Computed values

Within PBE+U, Al2EuSb4 [No. 62] is found to have an a-axis lattice constant of 9.910 angstrom, a b lattice parameter of 4.360 angstrom and a lattice parameter c of 19.68 angstrom.
BCr4Os2 [No. 227] was studied in DFT (PBE), where its a-axis lattice constant equals 11.08 angstrom.